We ran GGA-PBEsol on the (110) surface of BiAsSe (space group Pnma) (8.7 Å film) and found that its calculated Eg is 0.57 eV.

When Y2Cr2C3 (space group C2/m) is calculated with HSE, the calculated Eg is 0.00 eV.

When Ga4BNP4 (space group Cm) is calculated with WC, the calculated Eg is 0.40 eV.

We ran HSE06+D3 on niobium molybdenum oxide (Nb2Mo2O11) (space group R-3m) and found that its calculated Eg is 3.62 eV.

When the Co-Pd-Al compound Co4PdAl5 (space group P4/mmm) is calculated with HSE, the calculated Eg is 0.00 eV.

When a slab model of the (101) surface of Ni-Au-Zn compound NiAu2Zn3 (about 9 Å thick, orientation given in the ordered crystal's axes, with palladium in place of the outermost gold) is calculated with HSE, the calculated Eg is 0.00 eV.

We ran HSE on the (10-10) surface of Cu-Al compound Cu11Al (space group P-62m) (7.6 Å thick) and found that its calculated Eg is 0.00 eV.

We ran HSE on the (010) surface of AuSbS2 (space group P-1) (11.6 Å thick) and found that its calculated Eg is 1.47 eV.

We ran HSE03 on K2PdH3Cl (space group Amm2) and found that its calculated Eg is 3.36 eV.

When Zn3Hg3Se4Te2 (space group Cm) is calculated with M06, the calculated Eg is 1.16 eV.

We ran MS-PBEl on cesium hexafluorotitanate(IV) (Cs2TiF6) (space group Fm-3m) and found that its calculated Eg is 5.72 eV.

When the (100) surface of Mg-Cu compound MgCu5 (space group C2/m) (3.9 Å thick) is calculated with HSE, the calculated Eg is 0.00 eV.

We ran r²SCAN on the (10-10) surface of Ta-Ir-Al compound Ta2IrAl3 (space group P6_3/mmc) (8.9 Å thick) and found that its calculated Eg is 0.00 eV.

When RbLiSnBr3Cl3 (space group P1) is calculated with r2SCAN50, the calculated Eg is 6.33 eV.

We ran HSE on the (100) surface of Sr2CoPtO6 (space group I4/m) (5.2 Å film) (remark: doubtful) and found that its calculated Eg is 0.99 eV.

We ran HSE on Hf2ZnC (space group P63/mmc) and found that its calculated Eg is 0.00 eV.

When the (100) surface of tantalum molybdenum oxide (TaMoO4) (space group Cmmm) (10.4 Å thick) is calculated with GGA-PBEsol, the calculated Eg is 0.00 eV.

When the (11-20) surface of Pb4SnSeTe4 (space group R-3m) (4.5 Å film) is calculated with HSE, the calculated Eg is 1.65 eV.

We ran GGA-PBEsol on the (10-10) surface of Mg2Tl (space group P-62m) (7.0 Å film) and found that its calculated Eg is 0.00 eV.

We ran HSE12s on a (001) film of YSc2Te4 (about 13 Å thick (on the ordered crystal's own axes), with Se for the outermost Te) and found that its calculated Eg is 0.00 eV.

We ran mBEEF on the Pt-Ag compound Pt2Ag (space group P2_1/m) and found that its calculated Eg is 0.00 eV.

When Co5RhNi5 (space group P1) is calculated with HSE, the calculated Eg is 0.00 eV.

We ran HSE on a slab model of the (110) surface of La-Pt compound LaPt (≈13 Å thick, La → Sc substitution at the outermost La sites) and found that its calculated Eg is 0.00 eV.

When niobium molybdenum selenide (NbMo2Se6) (space group Cm) is calculated with HSE03, the calculated Eg is 0.00 eV.

When a nanosheet of disodium hexachloropalladate (Na2PdCl6) (space group R-3) (1 monolayer) is calculated with HSE06+D3, the calculated Eg is 3.23 eV.

We ran HSE03 on CaTi2In4 (space group I4/mmm) and found that its calculated Eg is 0.00 eV.

When a slab model of the (100) surface of Ca-Mg-Cu compound CaMg2Cu4 (about 13 Å thick, orientation given in the ordered crystal's axes, with silver in place of the outermost copper) is calculated with GGA-PBEsol, the calculated Eg is 0.00 eV.

When the (10-10) surface of Cr-Ir compound CrIr5 (space group P-62m) (12.2 Å thick) is calculated with r²SCAN, the calculated Eg is 0.00 eV.

We ran HSE on the (10-10) surface of calcium lanthanum zirconium oxide (CaLa2ZrO6) (space group R-3) (3.4 Å thick) and found that its calculated Eg is 3.97 eV.

We ran PBEsol+SOC on strontium vanadium cobalt phosphide (SrVCoP2) (space group I-4m2) and found that its calculated Eg is 0.00 eV.

We ran HSE on the (001) surface of potassium sodium thorium oxide (K2Na2ThO4) (space group C2/m) (14.2 Å thick) and found that its calculated Eg is 2.63 eV.

We ran GGA-PBEsol on the (110) surface of La-Ag-In compound La5AgIn4 (space group P4/mmm) (10.4 Å thick) and found that its calculated Eg is 0.00 eV.